Calculated properties

Formula & Symmetry & Case & Method & Remark & Result \\
\hline
CdAlSbS & No. 160 & for T = 300 K & r2SCAN+rVV10 & - & lattice thermal conductivity 9.9 W/mK; k_L (no isotope scattering) 10 W/mK; lattice thermal conductivity of a polycrystal with 100 nm grains 4.7 W/mK; thermal diffusivity due to phonons 7.1 mm²/s; C_V/V 1.40 MJ/(m³ K); heat-capacity-weighted phonon–phonon linewidth in per cent of frequency 1.1 \\
Cu2(AsO4)Cl & P21/m & at 300 K & DFT-r2SCAN & - & lattice thermal conductivity 3.1 W/mK; k_L (no isotope scattering) 3.1 W/mK; lattice thermal conductivity of a polycrystal with 100 nm grains 2.4 W/mK; thermal diffusivity due to phonons 1.3 mm²/s; C_V/V 2.32 MJ/(m³ K); heat-capacity-weighted phonon–phonon linewidth in per cent of frequency 3.4 \\
Co2FeSi & Fm-3m & at 600 K & DFT-r2SCAN & metallic, and in good metals electrons carry most of the heat; by PBEsol, their part is 100 W/(m K) at 300 K; the lattice part leaves out scattering by electrons, so may be too high & lattice thermal conductivity 14 W/mK; k_L (no isotope scattering) 14 W/mK; lattice thermal conductivity of a polycrystal with 100 nm grains 11 W/mK; thermal diffusivity due to phonons 3.8 mm²/s; C_V/V 3.65 MJ/(m³ K); heat-capacity-weighted phonon–phonon linewidth in per cent of frequency 0.95 \\
Gd4Zr3O12 & No. 2 & for T = 600 K & DFT-r2SCAN & - & lattice thermal conductivity κ_L in the a direction 1.9 W/mK; κ_L along b 1.9 W/mK; κ_lat (c axis) 1.6 W/mK \\
Cu2Ga2Se3S & C2 & at 300 K & DFT-r2SCAN & - & lattice thermal conductivity 7.0 W/mK; k_L (no isotope scattering) 7.0 W/mK; lattice thermal conductivity of a polycrystal with 100 nm grains 3.0 W/mK; thermal diffusivity due to phonons 3.8 mm²/s; C_V/V 1.85 MJ/(m³ K); heat-capacity-weighted phonon–phonon linewidth in per cent of frequency 2.1 \\
BaLaZrN3 & P21/m & at 300 K & DFT-r2SCAN & - & lattice thermal conductivity 4.1 W/mK; k_L (no isotope scattering) 4.1 W/mK; lattice thermal conductivity of a polycrystal with 100 nm grains 3.1 W/mK; thermal diffusivity due to phonons 2.1 mm²/s; C_V/V 2.00 MJ/(m³ K); heat-capacity-weighted phonon–phonon linewidth in per cent of frequency 3.1 \\
BaNiP2O7 & No. 2 & for T = 300 K & r2SCAN+U & - & lattice thermal conductivity 2.4 W/mK; k_L (no isotope scattering) 2.4 W/mK; lattice thermal conductivity of a polycrystal with 100 nm grains 1.8 W/mK; thermal diffusivity due to phonons 1.1 mm²/s; C_V/V 2.14 MJ/(m³ K); heat-capacity-weighted phonon–phonon linewidth in per cent of frequency 2.0 \\
Ba2FeSbS5 & No. 62 & for T = 300 K & r2SCAN+rVV10 & - & lattice thermal conductivity 1.6 W/mK; k_L (no isotope scattering) 1.6 W/mK; lattice thermal conductivity of a polycrystal with 100 nm grains 1.1 W/mK; thermal diffusivity due to phonons 1.1 mm²/s; C_V/V 1.45 MJ/(m³ K); heat-capacity-weighted phonon–phonon linewidth in per cent of frequency 2.5 \\
AuF4 & No. 43 & for T = 300 K & DFT-r2SCAN & - & lattice thermal conductivity 1.3 W/mK; k_L (no isotope scattering) 1.3 W/mK; lattice thermal conductivity of a polycrystal with 100 nm grains 1.1 W/mK; thermal diffusivity due to phonons 0.51 mm²/s; C_V/V 2.51 MJ/(m³ K); heat-capacity-weighted phonon–phonon linewidth in per cent of frequency 5.3 \\
Cu2CdGeTe3Se & No. 8 & for T = 300 K & r2SCAN+rVV10 & - & lattice thermal conductivity 4.2 W/mK; k_L (no isotope scattering) 4.2 W/mK; lattice thermal conductivity of a polycrystal with 100 nm grains 2.1 W/mK; thermal diffusivity due to phonons 2.8 mm²/s; C_V/V 1.49 MJ/(m³ K); heat-capacity-weighted phonon–phonon linewidth in per cent of frequency 2.2 \\
NaMgSb & P4/nmm & at 300 K & r2SCAN+rVV10 & - & lattice thermal conductivity 2.8 W/mK; k_L (no isotope scattering) 2.8 W/mK; lattice thermal conductivity of a polycrystal with 100 nm grains 2.0 W/mK; thermal diffusivity due to phonons 1.9 mm²/s; C_V/V 1.46 MJ/(m³ K); heat-capacity-weighted phonon–phonon linewidth in per cent of frequency 3.2 \\
MnNb4O12 & P1 & at 600 K & r2SCAN+U & - & lattice thermal conductivity 2.6 W/mK; k_L (no isotope scattering) 2.6 W/mK; lattice thermal conductivity of a polycrystal with 100 nm grains 2.2 W/mK; thermal diffusivity due to phonons 0.86 mm²/s; C_V/V 3.04 MJ/(m³ K); heat-capacity-weighted phonon–phonon linewidth in per cent of frequency 5.4 \\